Relaxed structures from a DFT study of these cases:
- N on O's site with added H near the interface of amorphous Al2O3 on amorphous InGa3Zn2O8
- N on O's site near the interface of amorphous Al2O3 on amorphous InGa3Zn2O8

They can include metastable forms and reference structures, such as a clean host or a free molecule. Learned potentials proposed many of the starting structures, and made any amorphous part.

A periodic cell (Al52Ga30In10NO157Zn20, charge +5), relaxed in r2SCAN:
270
Lattice="11 0 0 0 11 0 0 0 25.3497" pbc="T T T"
Ga 8.252 3.872 0.196
O 7.766 9.379 0.217
O 0.276 9.868 0.289
In 2.482 3.806 0.366
O 5.425 7.049 0.388
Zn 7.422 0.335 0.671
Zn 3.648 0.655 0.762
Ga 5.573 5.198 0.915
Ga 9.518 9.122 0.88
O 8.813 5.454 1.048
Ga 3.395 7.216 1.035
O 5.882 3.231 1.154
In 10.874 6.182 1.236
O 1.48 7.674 1.23
O 3.658 5.3 1.309
O 9.003 2.786 1.497
Zn 10.942 2.854 1.648
O 0.393 0.993 1.719
O 3.025 2.302 1.74
Zn 1.457 9.61 1.89
O 3.235 10.252 2.008
O 8.921 10.57 2.067
O 6.232 0.461 2.26
O 0.605 4.501 2.333
O 9.736 7.813 2.274
Zn 8.157 6.451 2.609
Ga 6.045 2.228 2.656
O 5.94 5.497 2.785
O 3.932 7.713 2.768
Ga 10.249 0.388 3.037
O 7.089 8.007 2.985
Zn 8.791 3.747 3.096
Zn 4.201 4.682 3.26
In 7.23 10.005 3.421
Ga 2.786 2.031 3.519
Ga 5.556 7.21 3.52
O 0.301 9.831 3.53
Ga 3.851 10.043 3.684
O 7.301 2.716 3.914
O 4.611 2.759 3.852
O 0.799 6.796 3.883
Ga 10.532 8.102 3.909
O 9.995 1.858 4.139
Ga 1.041 4.901 4.07
O 8.887 5.343 4.079
Zn 2.66 7.189 4.228
O 2.883 0.498 4.519
O 1.643 3.01 4.53
O 2.922 5.272 4.543
O 5.435 9.724 4.524
O 8.585 10.724 4.864
O 2.947 8.906 5.025
Zn 1.425 10.183 5.034
Ga 8.303 1.587 5.053
O 5.204 7.129 5.342
Ga 5.508 2.727 5.509
O 10.002 8.175 5.637
Zn 10.891 2.737 5.714
O 0.373 4.756 5.832
O 6.573 1.252 5.857
In 8.136 4.877 5.937
Ga 4.573 8.752 6.039
O 6.164 4.306 6.087
O 8.888 2.864 6.358
In 2.403 4.072 6.419
Zn 10.726 6.484 6.575
O 4.034 2.478 6.716
Zn 5.056 5.782 6.728
In 9.059 9.678 6.667
Zn 2.592 0.857 6.828
O 1.014 10.58 6.803
O 4.387 10.509 6.942
Ga 6.182 10.972 7.079
O 1.225 2.406 7.207
O 7.041 9.356 7.237
O 9.043 5.981 7.371
O 1.223 7.333 7.413
O 3.458 5.253 7.669
Ga 0.927 9.059 7.82
O 9.116 0.409 7.865
O 4.323 8.134 7.863
In 8.213 2.258 8.31
O 6.114 6.111 8.332
Zn 2.807 6.891 8.407
O 6.24 1.244 8.514
Ga 4.585 2.096 8.457
O 10.153 9.119 8.576
Ga 3.941 9.862 8.711
O 3.337 0.829 8.941
Ga 0.614 2.625 8.913
In 6.4 8.059 8.851
Zn 9.092 5.188 9.098
O 2.195 9.364 9.099
O 9.946 3.303 9.25
O 7.513 3.944 9.323
Ga 5.947 4.809 9.581
Ga 9.819 10.912 9.564
O 1.723 3.879 9.728
O 4.671 3.399 9.754
O 5.49 9.759 9.762
O 0.317 1.024 9.854
Zn 1.9 0.031 10.136
Ga 9.721 8.055 10.121
O 10.361 6.339 10.173
O 7.95 7.607 10.187
Zn 6.589 0.272 10.329
O 8.409 1.012 10.335
Ga 3.118 3.267 10.743
O 2.497 6.859 10.707
O 10.19 9.655 11.045
In 0.888 5.363 11.13
O 5.68 5.866 11.121
In 9.392 2.668 11.257
O 2.772 9.956 11.504
O 2.683 1.719 11.637
Ga 4.009 6.197 11.712
Zn 7.612 6.338 11.722
Zn 3.979 0.2 12.009
O 5.705 0.784 12.003
O 0.199 3.524 12.024
O 8.325 4.368 12.004
Ga 2.296 8.315 11.981
O 3.16 4.57 12.084
O 10.299 1.163 12.659
Ga 1.113 1.694 12.673
O 5.924 3.32 12.663
Ga 10.804 10.068 12.773
O 3.68 7.507 12.976
O 0.763 8.406 13.041
O 0.572 5.792 13.271
O 7.988 7.334 13.254
N 5.551 4.123 13.461
O 1.329 0.001 13.553
Ga 6.455 0.936 13.618
Al 8.141 3.768 13.611
O 7.994 1.969 13.757
Al 0.269 4.154 13.784
Zn 3.354 3.901 13.861
O 1.56 2.881 14.013
O 6.549 4.691 14.193
O 9.603 10.141 14.165
Ga 7.139 8.483 14.257
O 9.657 3.901 14.4
Al 0.512 7.198 14.356
O 6.673 10.271 14.388
Ga 9.541 1.04 14.522
Al 3.656 7.534 14.786
O 3.988 5.694 15.054
O 5.642 7.553 15.112
O 3.229 9.313 15.146
Al 1.865 10.536 15.178
O 5.589 1.447 15.259
O 1.975 6.918 15.286
O 10.25 7.62 15.545
O 3.237 3.442 15.749
Al 5.609 5.713 15.717
O 10.666 1.952 15.783
O 0.79 4.357 15.801
Al 9.719 9.44 15.818
Al 1.531 2.512 15.883
O 2.386 0.975 16.028
Al 2.408 5.281 15.96
Al 6.557 0.084 16.099
O 8.5 0.12 16.144
O 8.004 8.424 16.082
O 0.476 9.899 16.117
Al 9.949 3.663 16.222
Al 4.705 2.612 16.358
O 8.918 5.187 16.445
O 8.275 2.887 16.608
O 5.765 4.066 16.569
Al 8.963 6.919 16.562
Al 3.918 9.403 16.791
O 5.594 9.811 16.774
Al 6.218 8.13 16.913
O 6.727 6.313 17.032
Al 7.437 4.35 17.168
O 4.189 7.685 17.165
Al 8.379 1.364 17.412
O 6.699 1.032 17.712
O 2.646 5.382 17.686
O 2.787 10.192 17.741
O 1.578 2.629 17.835
Al 1.03 9.65 17.848
O 4.262 1.849 17.903
O 10.283 3.486 18.095
Al 2.634 0.974 18.16
O 1.458 7.933 18.19
Al 2.973 7.039 18.306
O 9.069 6.838 18.436
O 10.283 9.153 18.358
Al 1.383 4.364 18.476
O 0.839 0.302 18.57
O 0.204 5.681 18.648
O 6.787 8.316 18.578
O 9.407 0.97 18.71
Al 10.967 1.899 18.653
O 7.723 4.756 18.872
Al 9.576 4.946 18.944
Al 7.256 6.617 18.878
Al 5.609 1.573 19.021
Al 10.866 7.444 18.957
Al 9.543 10.344 19.471
O 4.61 9.146 19.76
Al 6.332 9.597 19.799
O 3.521 6.708 19.934
O 2.925 0.7 19.987
O 6.183 2.86 20.127
O 6.026 6.258 20.09
O 1.981 4.2 20.163
O 8.046 9.968 20.21
O 5.946 0.395 20.267
O 0.451 1.965 20.341
Al 1.118 0.202 20.496
O 1.843 9.502 20.499
Al 6.094 4.57 20.649
O 9.755 4.77 20.675
O 0.053 7.388 20.718
Al 3.522 10.124 20.767
Al 4.925 7.608 20.881
O 10.458 10.505 20.907
Al 2.973 5.431 20.966
Al 1.376 2.987 21.333
O 4.401 4.469 21.433
O 6.373 8.639 21.419
Al 6.721 1.61 21.501
Al 0.037 5.771 21.6
Al 1.61 8.09 21.586
O 3.501 8.398 21.933
Al 7.753 9.593 21.929
O 8.356 2.341 21.952
O 7.218 4.839 22.036
O 1.797 6.253 21.983
Al 8.884 4.18 22.124
O 1.162 0.328 22.324
O 2.691 2.444 22.398
O 0.429 4.007 22.382
O 4.01 10.927 22.435
Al 10.709 10.222 22.65
O 7.054 0.089 22.685
Al 4.199 3.259 22.683
O 5.677 2.331 22.8
O 5.091 6.633 22.792
O 9.177 9.061 22.8
O 9.778 5.925 22.878
Al 2.603 0.779 23.091
O 0.81 8.781 23.088
Al 6.556 5.84 23.34
Al 4.183 7.983 23.491
Al 5.436 10.834 23.493
Al 8.796 1.725 23.568
Al 9.277 7.446 23.574
O 10.088 0.552 23.936
O 9.325 3.559 23.926
O 7.561 7.158 23.967
Al 0.08 3.995 24.075
O 5.402 9.16 24.097
O 4.143 3.502 24.429
Al 5.769 2.57 24.729
O 6.62 4.62 24.692
O 2.903 7.899 24.673
O 2.229 0.502 24.764
O 7.55 1.934 24.825
Al 1.074 8.334 24.811
O 5.194 0.838 24.94
O 0.662 2.612 25.042
O 0.95 5.185 25.014
O 10.277 7.678 25.019
Al 6.579 8.214 25.03
Al 0.507 0.729 25.242

A periodic cell (Al52Ga30In10NO157Zn20, charge +5), relaxed in HSE06:
270
Lattice="11 0 0 0 11 0 0 0 25.3497" pbc="T T T"
Ga 8.257 3.897 0.18
O 7.769 9.368 0.209
In 2.498 3.798 0.323
O 5.427 7.049 0.345
O 0.274 9.867 0.277
Zn 7.399 0.318 0.647
Zn 3.635 0.656 0.744
Ga 5.574 5.204 0.887
Ga 9.519 9.117 0.874
O 8.813 5.477 1.023
Ga 3.393 7.21 1.008
O 5.881 3.228 1.137
In 10.865 6.184 1.207
O 1.477 7.665 1.208
O 3.66 5.297 1.262
O 9.008 2.814 1.472
Zn 10.948 2.868 1.603
O 0.382 1.002 1.688
O 3.013 2.318 1.723
Zn 1.458 9.606 1.874
O 3.244 10.233 1.976
O 8.926 10.557 2.065
O 6.246 0.462 2.255
O 0.545 4.522 2.343
O 9.754 7.815 2.268
Ga 6.057 2.228 2.64
Zn 8.174 6.452 2.612
O 5.935 5.507 2.748
O 3.94 7.697 2.731
Ga 10.255 0.396 3.009
O 7.097 8.011 2.976
Zn 8.798 3.723 3.098
Zn 4.204 4.68 3.22
In 7.24 10.003 3.407
Ga 2.798 2.044 3.503
Ga 5.562 7.215 3.491
O 0.31 9.85 3.522
Ga 3.861 10.056 3.651
O 4.623 2.761 3.836
O 7.305 2.693 3.905
O 0.803 6.825 3.913
Ga 10.541 8.129 3.902
O 9.989 1.842 4.133
Ga 1.035 4.926 4.053
O 8.868 5.325 4.075
Zn 2.677 7.194 4.2
O 2.897 0.5 4.463
O 1.649 3.01 4.517
O 2.914 5.267 4.491
O 5.441 9.729 4.488
O 8.555 10.72 4.871
O 2.967 8.918 4.989
Zn 1.46 10.205 5.018
Ga 8.3 1.576 5.056
O 5.198 7.138 5.309
Ga 5.508 2.722 5.501
O 9.976 8.198 5.619
Zn 10.89 2.743 5.703
O 0.38 4.757 5.808
O 6.577 1.265 5.878
In 8.148 4.847 5.927
Ga 4.591 8.774 5.999
O 6.179 4.302 6.056
O 8.891 2.848 6.361
In 2.404 4.049 6.363
Zn 10.712 6.495 6.534
O 4.041 2.478 6.711
Zn 5.091 5.782 6.7
In 9.049 9.687 6.665
O 1.022 10.584 6.786
Zn 2.569 0.868 6.896
O 4.405 10.518 6.929
Ga 6.191 10.984 7.097
O 1.221 2.431 7.217
O 7.045 9.363 7.238
O 9.046 5.954 7.347
O 1.185 7.365 7.398
O 3.454 5.24 7.581
O 4.328 8.149 7.811
Ga 0.919 9.084 7.829
O 9.096 0.403 7.877
Zn 2.824 6.898 8.225
In 8.219 2.259 8.321
O 6.059 6.128 8.357
O 6.241 1.254 8.528
Ga 4.591 2.108 8.453
O 10.154 9.138 8.59
Ga 3.952 9.858 8.684
In 6.406 8.065 8.836
O 3.342 0.838 8.927
Ga 0.619 2.642 8.927
Zn 9.102 5.191 9.087
O 2.212 9.379 9.077
O 9.944 3.296 9.263
O 7.503 3.96 9.281
Ga 5.942 4.813 9.594
Ga 9.822 10.921 9.572
O 4.652 3.412 9.745
O 5.498 9.758 9.73
O 0.329 1.021 9.837
O 1.714 3.889 9.763
Zn 1.915 0.025 10.139
Ga 9.717 8.064 10.129
O 10.352 6.347 10.188
O 7.948 7.614 10.167
Zn 6.585 0.278 10.345
O 8.421 1.019 10.345
Ga 3.115 3.276 10.763
O 2.467 6.849 10.807
O 5.668 5.855 11.139
O 10.192 9.656 11.06
In 0.872 5.382 11.154
In 9.415 2.664 11.264
O 2.764 9.942 11.517
O 2.676 1.719 11.646
Ga 4.002 6.196 11.75
Zn 7.579 6.367 11.725
Zn 3.961 0.198 12.039
O 5.705 0.745 12.033
O 0.207 3.534 12.041
O 8.336 4.335 12.001
Ga 2.305 8.31 12.04
O 3.203 4.55 12.116
O 10.31 1.173 12.674
Ga 1.12 1.692 12.699
O 5.941 3.306 12.726
Ga 10.806 10.058 12.791
O 3.703 7.51 13.022
O 0.765 8.407 13.083
O 7.973 7.372 13.238
O 0.558 5.79 13.298
N 5.582 4.085 13.545
Ga 6.461 0.921 13.64
Al 8.151 3.745 13.603
O 1.329 10.997 13.573
O 7.998 1.953 13.787
Al 0.263 4.151 13.798
Zn 3.357 3.888 13.887
O 1.555 2.881 14.034
O 6.555 4.676 14.208
O 9.611 10.152 14.184
Ga 7.13 8.477 14.28
O 9.651 3.904 14.419
Al 0.51 7.192 14.383
O 6.674 10.262 14.417
Ga 9.549 1.041 14.534
Al 3.653 7.525 14.829
O 3.986 5.686 15.084
O 5.648 7.54 15.142
O 3.224 9.307 15.167
Al 1.861 10.53 15.2
O 5.587 1.437 15.276
O 1.972 6.901 15.307
O 10.246 7.622 15.565
O 10.661 1.953 15.797
O 3.236 3.434 15.773
O 0.79 4.347 15.824
Al 5.593 5.713 15.764
Al 9.719 9.44 15.83
Al 1.529 2.508 15.901
O 2.382 0.971 16.04
Al 2.405 5.267 15.98
Al 6.555 0.076 16.118
O 8.004 8.414 16.098
O 0.472 9.894 16.132
O 8.498 0.109 16.163
Al 9.954 3.663 16.239
Al 4.706 2.604 16.376
O 8.93 5.189 16.478
O 8.289 2.893 16.641
O 5.77 4.06 16.586
Al 8.969 6.921 16.59
Al 3.917 9.394 16.807
O 5.592 9.801 16.792
Al 6.228 8.126 16.924
O 6.727 6.304 17.055
Al 7.443 4.352 17.184
O 4.17 7.67 17.159
Al 8.38 1.359 17.418
O 6.7 1.034 17.717
O 2.626 5.372 17.703
O 2.781 10.187 17.745
O 1.579 2.615 17.845
O 4.262 1.839 17.916
Al 1.028 9.645 17.859
O 10.315 3.498 18.114
Al 2.631 0.967 18.167
O 1.454 7.933 18.203
Al 2.958 7.029 18.31
O 10.281 9.15 18.366
Al 1.345 4.355 18.472
O 9.06 6.844 18.456
O 0.836 0.293 18.577
O 6.779 8.307 18.589
O 9.412 0.973 18.712
Al 10.974 1.893 18.658
O 0.193 5.694 18.654
O 7.724 4.756 18.886
Al 9.572 4.957 18.947
Al 7.253 6.613 18.891
Al 5.611 1.57 19.026
Al 10.863 7.449 18.971
Al 9.548 10.347 19.471
O 4.612 9.145 19.764
Al 6.331 9.594 19.805
O 3.526 6.706 19.93
O 2.921 0.686 19.989
O 6.183 2.857 20.129
O 6.025 6.251 20.098
O 1.968 4.203 20.157
O 8.048 9.967 20.201
O 5.954 0.394 20.266
O 0.457 1.956 20.344
Al 1.119 0.195 20.496
O 1.839 9.493 20.502
Al 6.094 4.565 20.652
O 9.754 4.771 20.677
O 0.051 7.386 20.727
Al 3.516 10.112 20.768
Al 4.927 7.605 20.882
O 10.457 10.505 20.906
Al 2.972 5.427 20.953
Al 1.378 2.987 21.324
O 4.397 4.462 21.426
O 6.378 8.64 21.413
Al 6.729 1.606 21.496
Al 0.042 5.765 21.595
Al 1.609 8.083 21.586
O 8.356 2.344 21.949
O 3.5 8.396 21.929
Al 7.756 9.594 21.919
O 7.218 4.836 22.036
O 1.8 6.25 21.971
Al 8.883 4.181 22.12
O 1.161 0.318 22.32
O 2.692 2.439 22.385
O 0.435 4.007 22.373
O 4.007 10.924 22.428
Al 10.71 10.217 22.644
O 7.058 0.086 22.673
Al 4.205 3.243 22.665
O 5.677 2.314 22.791
O 5.093 6.639 22.776
O 9.178 9.061 22.789
O 9.788 5.92 22.877
Al 2.601 0.775 23.076
O 0.806 8.775 23.082
Al 6.554 5.846 23.33
Al 4.189 7.987 23.484
Al 5.437 10.841 23.474
Al 8.798 1.73 23.561
Al 9.285 7.447 23.559
O 10.088 0.555 23.922
O 9.327 3.561 23.916
O 7.567 7.162 23.941
Al 0.08 3.996 24.06
O 5.409 9.167 24.078
O 4.151 3.488 24.406
O 2.225 0.507 24.745
Al 5.775 2.56 24.718
O 6.624 4.627 24.683
O 2.904 7.907 24.66
O 7.552 1.929 24.812
Al 1.072 8.338 24.802
O 5.199 0.831 24.93
O 0.67 2.613 25.017
O 0.953 5.165 25.015
O 10.277 7.682 25.006
Al 6.585 8.214 25.002
Al 0.504 0.729 25.219

A periodic cell (Al52Ga30In10NO157Zn20, charge +4, net moment 1 μB), relaxed in HSE06:
270
Lattice="11 0 0 0 11 0 0 0 25.3497" pbc="T T T"
Ga 8.269 3.909 0.178
O 7.776 9.359 0.212
In 2.513 3.801 0.289
O 0.28 9.867 0.274
O 5.445 7.053 0.362
Zn 7.383 0.307 0.636
Zn 3.637 0.652 0.734
Ga 5.581 5.205 0.883
Ga 9.524 9.114 0.88
O 8.819 5.49 1.022
Ga 3.401 7.219 1.01
O 5.872 3.224 1.132
O 3.664 5.3 1.25
In 10.87 6.188 1.206
O 1.481 7.663 1.205
O 9.011 2.825 1.472
Zn 10.953 2.882 1.579
O 0.374 1.011 1.683
O 3.004 2.324 1.701
Zn 1.45 9.611 1.877
O 3.263 10.173 1.905
O 8.928 10.554 2.077
O 6.243 0.452 2.249
O 0.539 4.527 2.347
O 9.767 7.818 2.278
Ga 6.048 2.219 2.635
Zn 8.189 6.438 2.633
O 5.929 5.506 2.75
O 3.94 7.695 2.74
Ga 10.253 0.409 3.013
O 7.116 8.001 3.001
Zn 8.804 3.683 3.128
Zn 4.199 4.679 3.213
In 7.243 10.002 3.417
Ga 2.781 2.049 3.483
Ga 5.568 7.218 3.493
O 0.312 9.864 3.532
Ga 3.863 10.014 3.594
O 4.607 2.755 3.824
O 7.291 2.665 3.909
O 0.802 6.832 3.927
Ga 10.546 8.146 3.92
O 9.961 1.849 4.145
Ga 1.026 4.931 4.056
O 8.843 5.294 4.098
Zn 2.68 7.188 4.223
O 2.898 0.468 4.351
O 1.636 2.992 4.528
O 2.906 5.255 4.486
O 5.432 9.716 4.466
O 8.54 10.719 4.9
O 2.962 8.921 4.986
Zn 1.495 10.244 5.022
Ga 8.268 1.567 5.089
O 5.171 7.151 5.304
Ga 5.457 2.693 5.504
O 9.947 8.197 5.628
Zn 10.847 2.76 5.719
O 0.364 4.756 5.803
O 6.541 1.254 5.9
O 6.129 4.282 6.035
In 8.101 4.833 5.952
Ga 4.582 8.797 6.004
O 8.855 2.836 6.395
In 2.372 4.03 6.371
Zn 10.682 6.489 6.548
O 3.984 2.464 6.71
Zn 5.04 5.776 6.657
In 9.03 9.687 6.698
O 0.962 10.583 6.778
O 4.4 10.514 6.95
Zn 2.429 0.883 7.065
Ga 6.181 10.986 7.149
O 7.022 9.356 7.247
O 1.143 2.46 7.27
O 9.039 5.91 7.362
O 1.155 7.377 7.398
O 3.416 5.248 7.567
O 4.298 8.146 7.826
Ga 0.872 9.089 7.848
O 9.032 0.405 7.93
Zn 2.791 6.903 8.224
O 6.059 6.13 8.267
Ga 4.562 2.118 8.448
In 8.191 2.281 8.389
O 6.209 1.272 8.563
O 10.119 9.143 8.616
Ga 3.935 9.848 8.698
In 6.384 8.048 8.849
O 3.311 0.852 8.933
Ga 0.531 2.674 8.99
O 2.18 9.416 9.067
Zn 9.018 5.256 9.156
O 7.439 3.986 9.319
O 9.865 3.308 9.366
Ga 5.878 4.864 9.543
Ga 9.781 10.937 9.621
O 4.576 3.46 9.695
O 5.494 9.767 9.729
O 0.31 1.011 9.84
O 1.649 3.925 9.778
O 7.944 7.483 10.092
Zn 1.903 0.036 10.183
O 10.35 6.363 10.214
Ga 9.67 8.062 10.175
Zn 6.544 0.284 10.408
O 8.376 1.033 10.406
Ga 3.058 3.306 10.748
O 2.43 6.872 10.833
O 5.618 5.959 11.048
O 10.161 9.657 11.084
In 0.843 5.403 11.208
In 9.315 2.692 11.404
O 2.811 9.924 11.495
O 2.646 1.731 11.624
Ga 3.977 6.215 11.754
Zn 7.526 6.307 11.825
Zn 3.926 0.212 12.12
O 5.664 0.803 12.094
O 0.175 3.54 12.088
O 5.768 3.506 12.1
O 8.263 4.363 12.11
O 3.185 4.565 12.114
Ga 2.302 8.324 12.084
O 10.29 1.17 12.699
Ga 1.089 1.717 12.7
Ga 10.784 10.055 12.814
O 3.71 7.519 13.032
O 7.984 7.684 12.991
O 0.773 8.416 13.139
N 5.45 3.287 13.166
O 0.577 5.796 13.337
O 1.346 10.997 13.528
Ga 6.464 1.01 13.7
O 8.005 2.042 13.785
Al 8.113 3.913 13.799
Zn 3.429 3.85 13.88
Al 0.295 4.156 13.851
O 1.595 2.882 14.033
Ga 7.138 8.541 14.241
O 9.617 10.162 14.213
Al 0.552 7.181 14.443
O 6.688 10.325 14.42
O 9.697 3.951 14.496
O 6.881 4.886 14.461
Ga 9.518 1.06 14.566
Al 3.72 7.494 14.844
O 4.075 5.631 15.011
O 5.682 7.57 15.104
O 3.233 9.297 15.139
Al 1.872 10.515 15.158
O 2.04 6.857 15.324
O 5.606 1.442 15.35
Al 5.771 5.62 15.558
O 10.241 7.577 15.591
O 10.69 1.944 15.807
O 3.269 3.417 15.783
Al 9.735 9.405 15.834
Al 1.57 2.486 15.901
O 0.855 4.32 15.858
O 2.403 0.942 16.001
Al 2.508 5.215 15.977
Al 6.573 0.076 16.137
O 8.027 8.45 16.067
O 0.499 9.862 16.105
O 8.507 0.152 16.161
Al 10.014 3.649 16.284
Al 4.747 2.635 16.42
Al 8.91 6.91 16.617
O 8.326 2.91 16.683
O 5.756 4.076 16.692
O 9.094 5.17 16.722
Al 3.925 9.403 16.774
O 5.6 9.795 16.777
Al 6.218 8.105 16.874
O 6.866 6.32 16.98
O 4.175 7.669 17.111
Al 7.448 4.377 17.168
Al 8.392 1.37 17.439
O 2.644 5.353 17.705
O 2.807 10.185 17.743
O 6.73 0.999 17.758
O 1.623 2.572 17.843
Al 1.052 9.641 17.832
O 4.284 1.82 17.934
Al 2.661 0.957 18.18
O 10.412 3.489 18.156
O 1.471 7.94 18.195
Al 2.967 7.018 18.273
O 10.294 9.159 18.33
Al 1.313 4.344 18.43
O 9.048 6.896 18.511
O 0.858 0.266 18.583
O 0.202 5.723 18.632
O 6.754 8.308 18.552
O 9.441 0.973 18.717
Al 0.015 1.868 18.663
O 7.679 4.769 18.911
Al 9.566 4.993 18.863
Al 7.258 6.636 18.888
Al 5.63 1.554 19.038
Al 10.87 7.461 18.957
Al 9.566 10.341 19.457
O 4.619 9.143 19.763
Al 6.338 9.589 19.784
O 3.532 6.713 19.902
O 2.936 0.676 20.002
O 6.218 2.832 20.133
O 1.954 4.194 20.127
O 6.031 6.276 20.095
O 8.061 9.954 20.18
O 5.957 0.378 20.284
O 0.477 1.923 20.352
Al 1.135 0.174 20.5
O 1.861 9.484 20.517
Al 6.165 4.567 20.576
O 9.755 4.788 20.622
O 0.067 7.4 20.716
Al 3.533 10.108 20.771
Al 2.989 5.408 20.897
Al 4.929 7.605 20.859
O 10.47 10.481 20.9
Al 1.385 2.986 21.305
O 4.427 4.453 21.368
O 6.389 8.634 21.402
Al 6.747 1.6 21.495
Al 0.048 5.761 21.54
Al 1.627 8.063 21.578
O 8.381 2.333 21.944
O 1.813 6.221 21.933
O 3.519 8.372 21.929
Al 7.767 9.588 21.901
O 7.246 4.826 22.008
Al 8.918 4.173 22.078
O 1.169 0.302 22.326
O 0.405 3.985 22.345
O 2.704 2.449 22.371
O 4.012 10.916 22.435
Al 4.229 3.254 22.627
Al 10.721 10.202 22.638
O 7.073 0.077 22.671
O 5.69 2.307 22.786
O 5.108 6.613 22.799
O 9.185 9.055 22.782
O 9.819 5.917 22.856
Al 2.61 0.784 23.067
O 0.815 8.755 23.08
Al 6.58 5.825 23.307
Al 9.306 7.437 23.544
Al 4.207 7.966 23.483
Al 5.45 10.831 23.468
Al 8.811 1.736 23.563
O 10.095 0.552 23.921
O 9.327 3.568 23.914
O 7.588 7.144 23.931
Al 0.078 4.011 24.039
O 5.426 9.155 24.071
O 4.165 3.496 24.377
O 2.228 0.527 24.738
Al 5.784 2.559 24.705
O 6.637 4.621 24.679
O 2.917 7.901 24.659
O 7.56 1.923 24.81
Al 1.082 8.333 24.801
O 5.21 0.825 24.925
O 0.667 2.624 25.003
O 0.958 5.169 25.005
O 10.283 7.681 25.005
Al 6.603 8.198 24.989
Al 0.506 0.734 25.21
